Calculated properties

We ran r2SCAN+rVV10 on the reaction Hf(NMe2)4 → C8H23HfN4* + H* (by C-H scission; Hf(NMe2)4 = tetrakis(dimethylamido)hafnium) at a full inhibitor layer of chlorotrimethylsilane (bound by SiMe3Cl → SiC3H9* + Cl*; 2.0 per nm²) on pristine W(110) (surface cell area 1.48 nm²) (remark: the inhibitors move aside, over an unknown barrier) and found that its Bader partial charge on the reacting W atom in the transition-state structure is 0.15 e, its Bader partial charge on the reacting C atom in the transition-state structure is 0.47 e and its Bader partial charge on the reacting H atom in the transition-state structure is -0.34 e.